{"compound": "barium vanadium oxide Ba₅V₅O₁₄", "space_group": "C2", "method": "r²SCAN+U", "elastic modulus c46 [GPa]": -0.4}
{"compound": "SnKCsSe₂S", "space_group": "C2/m", "method": "r²SCAN+rVV10", "principal EFG component V_zz at the Cs site [×10²¹ V/m²]": 5.17, "cesium electric field gradient (EFG) asymmetry parameter": 0.23, "Cs quadrupolar coupling magnitude [MHz]": 0.429, "maximum cesium nuclear quadrupole resonance (NQR) frequency [MHz]": 0.091, "principal EFG component V_zz at the K site [×10²¹ V/m²]": -0.39, "potassium electric field gradient (EFG) asymmetry parameter": 0.38}
{"compound": "C₁₈H₁₀F₈", "space_group": "P-1", "method": "r²SCAN+rVV10", "m_e* (10° from a*) [mₑ]": 12, "effective mass of electrons at an angle of 2° to [011] [mₑ]": 30}
{"compound": "lead bismuth sulfide PbBi₄S₇", "space_group": "Cm", "method": "r²SCAN+rVV10 shifted to the HSE06 gap", "long-wavelength index of refraction": 3.51, "ε_∞": 12.3, "index of refraction n for 589 nm light": 4.49, "Δn (long-wavelength limit)": 0.390, "Δn at 589 nm": 0.942, "lowest photon energy with direct absorption coefficient α_dir ≥ 1 μm⁻¹ [eV]": 1.84}
{"compound": "La4RhTe2Se", "space_group": "P2/m", "method": "r²SCAN+rVV10", "elastic modulus c11 [GPa]": 84.4, "elastic modulus c12 [GPa]": 44.9, "elastic modulus c13 [GPa]": 42.0, "elastic modulus c22 [GPa]": 104, "elastic modulus c23 [GPa]": 51.0, "elastic modulus c33 [GPa]": 92.4}
{"compound": "Pa₂RbSbS₈", "space_group": "Cm", "method": "r²SCAN+rVV10", "energy separation ΔE to the next valence band [eV]": 0.60}
{"compound": "ordered LiTlSe₁.₅S₀.₅", "space_group": "C2", "method": "r²SCAN+rVV10", "E_f [eV atom⁻¹]": -0.73}
{"compound": "ordered BaTe₀.₈S₀.₂", "space_group": "Immm", "method": "r²SCAN+rVV10", "sulfur 3p occupation number per atom": 5.5, "S 3p-band center vs. VBM (occupied states) [eV]": -1.29}